First-principles data

Br1 Cl1 H2 Sr2 in #99, +2.25% shear strain between [110] and [001] | GW (G₀W₀@PBE) | theoretical smallest direct gap: 5.903 eV
WMoTe4 in P-6m2 | GW (G₀W₀@PBE) | theoretical smallest direct gap: 1.197 eV
Cl1 Cu1 La1 N1 in #160, at 6 GPa | HSEsol | theoretical smallest direct gap: 3.383 eV
Cd3 S1 Te2 in #8, +1.2% biaxial strain in the (001) plane | r²SCAN | theoretical smallest direct gap: 0.679 eV
wurtzite ZnS in P63mc, +0.5% uniaxial strain along [0001] | GGA-PBEsol | theoretical smallest direct gap: 2.132 eV; vs lab value: unstrained ZnS (2H, P63mc): band gap = 3.91 eV (2 K, gap at Gamma)
indium gallium selenide (In$_3$GaSe$_4$) in #156, +3.6% shear strain between [1-100] and [0001] | PBEsol+D3(BJ) | theoretical smallest direct gap: 0.227 eV
Si (silicon) | GW (G₀W₀@PBE) | theoretical smallest direct gap: 3.176 eV; vs lab value: smallest direct gap = 3.4 eV (298 K, at Γ)
spinel ZnCo$_2$S$_4$ | revPBE | theoretical smallest direct gap: 0.816 eV
Al1 Ga2 N1 P2 in #44, at 10 GPa | HSE06@PBE | theoretical smallest direct gap: 1.276 eV
zirconium tin carbide (ZrSn$_3$C$_4$) in #215, +1.5% uniaxial strain along [001] | HSE06@PBE | theoretical smallest direct gap: 2.996 eV
hexagonal lanthanum oxysulfide in #164 | GW (G₀W₀@PBE) | theoretical smallest direct gap: 4.981 eV
As1 Br1 Mg2 in #160, at 2 GPa | HSE06@PBE | theoretical smallest direct gap: 0.876 eV